Simulation summary

At the PET-MAD-S 1.6 (machine-learned potential) level, ScAlN2 in R3m (+2% uniaxial strain along [0001]) shows an E_strained − E_unstrained of 4.535 meV atom⁻¹ and a uniaxial normal stress (compression negative) of 6.024 GPa.
At the DFT-PBEsol level, AlB3N4 in P-43m (+3% uniaxial strain along [111], other dimensions held) shows an E_strained − E_unstrained of 12.71 meV atom⁻¹ and a uniaxial normal stress (compression negative) of 19.17 GPa.
According to PET-MAD-S 1.6+D3(BJ) (machine-learned potential), GaInTe3 in Cmc21 (+4.5% uniaxial strain along [100], other dimensions held) has an E_strained − E_unstrained of 12.54 meV atom⁻¹ and a uniaxial normal stress (compression negative) of 2.628 GPa.
According to DFT-PBEsol, spinel CdIn2O4 (+2% biaxial strain in the (110) plane, other dimensions held) has an E_strained − E_unstrained of 10.49 meV atom⁻¹ and a half-trace of the in-plane stress tensor (compression negative) of 5.808 GPa.
According to rVV10, Te4Sb3AsCl4 in Cm (-2% biaxial strain in the (001) plane) has an E_strained − E_unstrained of 3.177 meV atom⁻¹ and a half-trace of the in-plane stress tensor (compression negative) of -0.808 GPa.
At the DFT-PBEsol level, AuCsMgTe2 in Cmme (-3% biaxial strain in the (010) plane) shows an E_strained − E_unstrained of 5.396 meV atom⁻¹ and a half-trace of the in-plane stress tensor (compression negative) of -0.868 GPa.
According to DFT-PBEsol, Cd3MgS2Se2 in R3m (+2% biaxial strain in the (0001) plane) has an E_strained − E_unstrained of 6.330 meV atom⁻¹ and a half-trace of the in-plane stress tensor (compression negative) of 2.423 GPa.
According to PET-OMat-S (machine-learned potential), Se5SnZn4 in Imm2 (+1% biaxial strain in the (001) plane) has an E_strained − E_unstrained of 0.782 meV atom⁻¹ and a half-trace of the in-plane stress tensor (compression negative) of 0.480 GPa.